{"formula": "Rh3Pt3Au2Zn4", "sg": "I4/mmm", "case": "-0.8% uniaxial strain along [001]", "xc": "SevenNet-0 (machine-learned potential)", "lowest zone-center optical phonon frequency (negative if imaginary) [cm⁻¹]": 59.02}
{"formula": "GaAl₃As₂PSb", "sg": "Pm", "case": "(001) biaxial strain, ε = +0.5%", "xc": "PET-OMAD-S (machine-learned potential)", "lowest zone-center optical phonon frequency (negative if imaginary) [cm⁻¹]": 51.11}
{"formula": "Ga₅AsSb₄", "sg": "I4̄m2", "xc": "PET-MAD-S 1.6 (machine-learned potential)", "lowest zone-center optical phonon frequency (negative if imaginary) [cm⁻¹]": 49.49, "average lattice thermal conductivity at 300 K [W/mK]": 22.41, "in-plane (⊥ c) lattice thermal conductivity at 300 K [W/mK]": 25.28, "average lattice thermal conductivity of the isotopically pure crystal at 300 K [W/mK]": 22.80}
{"formula": "RbYIn₂Br₆", "sg": "R3", "case": "with the lattice vectors of RbYIn₂Cl₆", "xc": "DFT (r2SCAN)", "lowest zone-center optical phonon frequency (negative if imaginary) [cm⁻¹]": 37.10, "mean electronic dielectric constant ε∞": 4.014, "direction-averaged n(0)": 2.004}
{"formula": "LiMgH₃", "sg": "R3c", "xc": "DFT (PBEsol)", "lowest zone-center optical phonon frequency (negative if imaginary) [cm⁻¹]": 199.3, "mean electronic dielectric constant ε∞": 4.183, "direction-averaged n(0)": 2.045, "signed birefringence (nε − nω)": 0.013}
{"formula": "chalcopyrite ZnSnN₂", "case": "+1% equibiaxial strain in (001), other strain components zero", "xc": "DFT (PBEsol)", "lowest zone-center optical phonon frequency (negative if imaginary) [cm⁻¹]": 137.6}
{"formula": "Mg₂Co₃Ga", "sg": "R3̄m", "case": "+2% equibiaxial strain in (0001), other strain components zero", "xc": "SevenNet-l3i5 (machine-learned potential)", "lowest zone-center optical phonon frequency (negative if imaginary) [cm⁻¹]": 92.15}
{"formula": "MgZn₄S₅", "sg": "I4̄", "case": "with the lattice vectors of MgZn₄Se₅", "xc": "DFT (r2SCAN)", "lowest zone-center optical phonon frequency (negative if imaginary) [cm⁻¹]": 88.10, "mean electronic dielectric constant ε∞": 5.096, "direction-averaged n(0)": 2.257, "signed birefringence (nε − nω)": -0.001}